We ran r2SCANh on orthorhombic SrCu6O4 [Pban, orthorhombic] and found that its magnetic moment per atom is 0.00 μB per atom.